Computed values

cesium neodymium promethium selenide Cs4NdPm3Se8 [R-3m] by r2SCAN+rVV10 → electron effective mass for density of states calculations 1.2 m0, 300 K effective density of conduction-band states NC 3.2e+19 cm⁻³, energy of the next conduction band above the lowest one 0.00 eV, hole effective mass mp* 0.76 m0, valence-band density-of-states effective mass 1.5 m0, valence band effective density of states Nv at room temperature 4.7e+19 cm⁻³
calcium lanthanum yttrium sulfide CaLa2YS4 [P2/m] by DFT-r2SCAN → bulk modulus K 81 GPa
calcium yttrium ruthenium silicide CaYRu2Si4 [Pm] by DFT-r2SCAN → absorption cross section per unit volume of a small sphere in water from 400 to 700 nm 14 μm²/μm³, absorption cross section per unit volume of a small sphere in water from 700 to 1350 nm 7.7 μm²/μm³
Co2AuAl3 [P4/mmm] by DFT-r2SCAN → saturation magnetic polarisation Js 0.23 T, Fermi-level spin polarization 18 %
calcium zirconium platinum phosphide Ca2ZrPt7P3 [I-4m2] by DFT-r2SCAN → computed Eg^SOC 0.00 eV
monoclinic LiCsSO4 by DFT-r2SCAN → magnitude of the Li quadrupole coupling constant 0.040 MHz, position of the highest-frequency peak in the lithium NQR spectrum 0.022 MHz, principal EFG component Vzz at the S site 0.186 ×10²¹ V/m², η of the EFG at S 0.48, magnitude of the S quadrupole coupling constant 0.313 MHz, position of the highest-frequency peak in the sulfur NQR spectrum 0.162 MHz
Mg3TiAu4 [Pmmm] by DFT-r2SCAN → minimum magnesium–gold bond distance d_min 2.81 Å, minimum titanium–gold bond distance d_min 2.81 Å
cesium manganese titanium selenide Cs2MnTiSe4 [Fddd] by r2SCAN+rVV10 → computed Eg^dir 1.59 eV
CdTiP2O8 [C2/m] by DFT-r2SCAN → ⟨q_Bader⟩(Cd) 1.46 e, ⟨q_Bader⟩(Ti) 2.45 e, ⟨q_Bader⟩(P) 3.89 e, ⟨q_Bader⟩(O) -1.46 e
zirconium nickel aluminum carbide Zr3NiAl2C [Fd-3m] by DFT-r2SCAN → bulk modulus K 155 GPa
strontium silver gold phosphide Sr2AgAuP2 [P-6m2] by DFT-r2SCAN → stiffness matrix element C11 151 GPa, stiffness matrix element C12 55.7 GPa, stiffness matrix element C13 30.1 GPa, stiffness matrix element C33 90.7 GPa, stiffness matrix element C44 33.7 GPa
Cs2Na3Cl5 [Immm] by r2SCAN+rVV10 → minimum sodium–chlorine bond distance d_min 2.68 Å, minimum cesium–chlorine bond distance d_min 3.52 Å
Rb2LiDyCl6 [P21/c] by r2SCAN+rVV10 (remark: 4f levels left out) → computed Eg^dir 5.66 eV
Heusler SnCuRh2 [Fm-3m] by DFT-r2SCAN → DOS(EF) (with SOC) 0.39 per eV per atom
Ba2Cu3O5 [Cmmm] by r2SCAN shifted to the HSE06 gap → computed excess of the optical onset over the energy gap 0.59 eV, direct-transition absorption onset at α = 10 × 10⁴ cm⁻¹ 2.99 eV, direct optical absorption coefficient α at λ = 589 nm 0.00 per μm, ideal PCE at 0.5 μm absorber thickness (direct transitions only) 3.8 %
ordered Hg0.5Cd0.5InI2 [C2/m] by DFT-HSE06 → computed Eg^dir 1.86 eV, computed Eg^SOC 1.13 eV, computed direct band gap with SOC 1.82 eV
barium silver antimonide BaAg4Sb2 [P4_2/mnm] by DFT-r2SCAN → Im ε_inter at ħω = 3 eV 13, Im ε_inter at ħω = 5 eV 5.9
strontium lead fluoride Sr3PbF8 [I4/mmm] by DFT-r2SCAN → electron occupation of the 6s subshell per lead atom 1.9, occupied Pb 6s band centre relative to the VBM -4.26 eV, electron occupation of the 6p subshell per lead atom 0.7, occupied Pb 6p band centre relative to the VBM -3.27 eV, electron occupation of the 2p subshell per fluorine atom 5.7, occupied F 2p band centre relative to the VBM -2.40 eV
rhodium bismuth arsenide RhBiAs [P2_1/c] by DFT-r2SCAN → ρλ figure of merit along the worst transport axis 471 ×10⁻¹⁶ Ω m²
Zr6PdP2 [P-62m] by DFT-r2SCAN → atomic volume 19.3 Å^3/atom
Au-In-Sn-Bi compound Au4In2SnBi [Fmmm] by DFT-r2SCAN → atomic volume 23.6 Å^3/atom
GaRb2Te3O12 [R-3m] by DFT-HSE06 → computed electronic band gap 0.09 eV
silver gold sulfide AgAuS2 [C2/m] by r2SCAN+rVV10 → B/G 3.11, longitudinal wave velocity 2.98 km/s, vt 1.42 km/s, mean sound velocity vm 1.59 km/s, TD 175 K, minimum phonon thermal conductivity 0.44 W/(m·K)
strontium magnesium phosphide Sr3Mg2P4 [C2/m] by DFT-r2SCAN → electron occupation of the 3p subshell per phosphorus atom 4.7, occupied P 3p band centre relative to the VBM -2.49 eV
Rb2SiCl6 [Fm-3m] by r2SCAN+rVV10 → ⟨q_Bader⟩(Rb) 0.87 e, ⟨q_Bader⟩(Si) 2.87 e, ⟨q_Bader⟩(Cl) -0.77 e
hexagonal Nb5Si3 by DFT-r2SCAN → average interband ε₂ between 800 and 2500 nm 46
TlErSe2 [R-3m] by DFT-HSE06 (remark: 4f levels left out) → computed electronic band gap 1.63 eV
In3GaO6 [R-3] by r2SCAN shifted to the HSE06 gap → index of refraction at 589 nm for light polarized perpendicular to the c-axis 2.03, n (E ∥ c, λ = 589 nm) 2.01
Sc-Pt-Zn compound ScPt4Zn3 [I4/mmm] by DFT-r2SCAN → absorption cross section per unit volume of a small sphere in water from 400 to 700 nm 13 μm²/μm³, absorption cross section per unit volume of a small sphere in water from 700 to 1350 nm 4.0 μm²/μm³
alpha-RuI3 [R-3] by r2SCAN+rVV10 → magnitude of the Ru spin magnetic moment with spin-orbit coupling 0.56 μB, total spin moment (SOC included) 0.90 μB per formula unit
cesium ytterbium aluminum selenide CsYbAlSe3 [Cmcm] by r2SCAN+rVV10 → solar absorptivity of the opaque material 84 %, luminous transmittance of a 10 nm thick film 85 %, width of the photon-energy range with hyperbolic dispersion 0.00 eV, average interband ε₂ between 800 and 2500 nm 1.8
Ca-Y-Ni-Ga compound Ca2YNi4Ga2 [C2/m] by DFT-r2SCAN → ε′(633 nm) -5.4, ε2 at 633 nm 15